With HSE06+D3, we obtain for CaSb2F12 [P-4m2] a net magnetization of 0.00 μB per atom.

Calculations on La₃₁Pb [#221] with DFT-r2SCAN yield a net magnetization of 0.00 μB per atom.

With r2SCAN+rVV10, we obtain for cubic CaAuBi a net magnetization of 0.00 μB per atom.

Calculations on Lu₁₁Y₁₂TaO₂₆(O₂)₁₁ [#1] with DFT-r2SCAN yield a net magnetization of 0.00 μB per atom.

With DFT-r2SCAN, we obtain for Ni8As [I4/mmm] a net magnetization of 0.45 μB per atom.

Calculations on HgWO₄ [#15] with DFT-r2SCAN yield a net magnetization of 0.00 μB per atom.

Calculations on La₁₆Bi₁₅InO₄₈ [#146] with B3LYP yield a net magnetization of 0.00 μB per atom.

With DFT-r2SCAN, we obtain for Rb2In4O7 [P-31m] a net magnetization of 0.00 μB per atom.

Calculations on Hf₂NbC₂ [#15] with DFT-PBEsol yield a net magnetization of 0.00 μB per atom.

With DFT-r2SCAN, we obtain for beta-Er₂Si₂O₇ (remark: 4f moments left out) a net magnetization of 0.00 μB per atom.

With r2SCAN+rVV10, we obtain for SrCdGa₃ [#119] a net magnetization of 0.00 μB per atom.

Calculations on ScMgGa2 [P4/mmm] with DFT-r2SCAN yield a net magnetization of 0.00 μB per atom.

Calculations on BiF₄ [#141] with DFT-r2SCAN yield a net magnetization of 0.00 μB per atom.

Calculations on ThFe₃Al₂ [#65] with DFT-r2SCAN yield a net magnetization of 1.20 μB per atom.

Calculations on rock-salt ScN [Fm-3m] with DFT-r2SCAN yield a net magnetization of 0.00 μB per atom.

With DFT-r2SCAN, we obtain for Eu₅Pt₂ [#15] a net magnetization of 5.20 μB per atom.

Calculations on V₃MoO₄(PO₄)₄ [#3] with r2SCAN+rVV10 (remark: the magnetic order is undecided) yield a net magnetization of 0.04 μB per atom.

Calculations on CaCd₇Be₈O₁₆ [#82] with r2SCANh yield a net magnetization of 0.00 μB per atom.

With DFT-r2SCAN, we obtain for Co23B6 [Fm-3m] a net magnetization of 1.19 μB per atom.

Calculations on CrIr3 [Pm-3m] with DFT-r2SCAN yield a net magnetization of 0.33 μB per atom.

Calculations on LaCu₄Al [#65] with DFT-r2SCAN yield a net magnetization of 0.00 μB per atom.

Calculations on Ba₂Ta₂O₇ [#74] with DFT-r2SCAN yield a net magnetization of 0.00 μB per atom.

Calculations on Pb15CdO16 [Cm] with HSE06+D3 yield a net magnetization of 0.00 μB per atom.

Calculations on Ti₁₆ReC₈As₇ [#187] with DFT-r2SCAN yield a net magnetization of 0.00 μB per atom.

With DFT-r2SCAN, we obtain for Ca₂Ga₂GeO₇ [#4] a net magnetization of 0.00 μB per atom.

Calculations on Sc₄Ga₂N [#139] with r2SCAN+rVV10 yield a net magnetization of 0.00 μB per atom.

With optB86b-vdW, we obtain for SiAsS [#52] a net magnetization of 0.00 μB per atom.

Calculations on La3Ni6Ga2 [Im-3m] with DFT-r2SCAN yield a net magnetization of 0.00 μB per atom.

With r2SCAN+D4, we obtain for Ta₂PtSe₆ [#162] (remark: the magnetic order is undecided) a net magnetization of 0.00 μB per atom.

Calculations on Ca₃NiPd [#11] with DFT-r2SCAN yield a net magnetization of 0.00 μB per atom.

With DFT-r2SCAN, we obtain for Sr4Al6O12Te [I-43m] a net magnetization of 0.00 μB per atom.

Calculations on Ba3PdCd3 [Imm2] with DFT-PBEsol yield a net magnetization of 0.00 μB per atom.